Calculated properties

Crystal & Symmetry & Case & Functional & Remark & Result & experiment \\
\hline
Ru$_3$RhSb$_9$Te$_3$ & R3 & (12-32) facet & r2SCAN meta-GGA & may be polar & γ$_{surf}$ 0.95 J/m^2 & - \\
VO2F & Pnma & (100) surface & r2SCAN+rVV10 & - & γ$_{surf}$ 0.19 J/m^2 & - \\
Sc$_2$HfAu$_6$ & I4/mmm & - & phonons alone in PBEsol, at 300 K & - & electron mean free path λ (300 K) 12.0 nm & - \\
YCuZn$_2$Te$_4$ & R3m & - & HSE06 hybrid DFT & - & n-type Fermi surface complexity factor N$_v$*K* from HSE06 4.7; minimum eigenvalue of the electron effective mass tensor at the HSE06 level 0.38 mₑ; HSE06 electron effective mass along the heaviest direction 1.18 mₑ; HSE06 minimum direct CB1–CB2 splitting near the CBM 1.61 eV; assured HSE06 conduction-band complexity factor 4.7; assured electron density-of-states effective mass (HSE06) 1.37 mₑ & - \\
Ti$_5$Sn$_2$H$_8$ & Cmmm & (010) facet & r2SCAN meta-GGA & - & work function 4.82 eV & - \\
LaBiAc2ThO4Te & P4mm & temperature: 300 & Boltzmann equation in PET-MAD, on a structure that the potential relaxed and DFT didn't & - & average lattice thermal conductivity at 300 K from the Boltzmann transport equation with a machine-learned potential 7.10 W/m·K; phonon thermal conductivity in the direction of highest conductivity at 300 K from Boltzmann transport calculations with an ML potential 9.54 W/m·K; LTC in the most thermally resistive direction at 300 K from the phonon Boltzmann equation with MLIP force constants 2.22 W/m·K; ratio of largest to smallest principal lattice thermal conductivity at 300 K from the phonon Boltzmann equation with a machine-learnt potential 4.31; direction-averaged LTC in the isotopically pure limit at 300 K (MLP-based phonon BTE) 7.20 W/m·K; MLIP-predicted mean relative line width of the phonon modes at 300 K from the Peierls-Boltzmann equation 1.17 % & - \\
PbLaY$_3$Ge$_3$O$_{13}$ & P6$_3$ & (0001) facet & r2SCAN meta-GGA & - & γ$_{surf}$ 0.93 J/m^2 & - \\
ZnAl$_2$S$_4$ & Fd-3m & - & evGW0 & - & calculated bandgap 4.16 eV & band gap 3.42 eV (spinel) \\
Sc5As4Se & I4/m & - & a learned potential, harmonic, on a structure that the potential relaxed and DFT didn't & - & MLIP-predicted lowest ω$_{opt}$(Γ) (< 0 if imaginary) 108 cm^-1; ML-potential frequency of the top Gamma-point phonon excluding the LO shift 260 cm^-1; phonon ω$_{min}$ over cell-doubling q (ML potential, < 0 if imaginary) 74 cm^-1; MLIP minimum phonon frequency ω$_{min}$ (negative if imaginary, otherwise 0) 0 cm^-1; highest phonon frequency from a machine-learned interatomic potential 283 cm^-1; ⟨ω$_{ph}$⟩ (ML potential) 188 cm^-1 & - \\
HgCdI$_4$ & P-1 & - & r2SCAN meta-GGA & - & enthalpy of formation -0.53 eV atom⁻¹ & - \\
KFeF$_3$ & Pm-3m & - & r2SCAN meta-GGA & - & mass per unit volume 3.65 g/cm3; cohesive energy E$_c$ 4.31 eV atom⁻¹ & - \\
BeSc$_2$S$_4$ & Fd-3m & - & r2SCAN meta-GGA & - & average volume per atom 19.0 A^3/atom & - \\
HgTaSe$_2$ & P-6m2 & (0001) facet & r2SCAN+rVV10 & - & work function 5.42 eV & - \\
NaCu$_2$VS$_4$ & P-42m & - & r2SCAN meta-GGA & - & average volume per atom 24.7 A^3/atom & - \\
Cs$_4$Si$_4$Te$_3$Se$_7$ & P2$_1$3 & (201) facet & r2SCAN+rVV10 & perhaps lowered by a distortion & γ$_{surf}$ 0.25 J/m^2 & - \\
ScAl$_3$N$_4$ & Pmn2$_1$ & - & r2SCAN meta-GGA & - & magnetic moment 0.00 Bohr magnetons per atom & - \\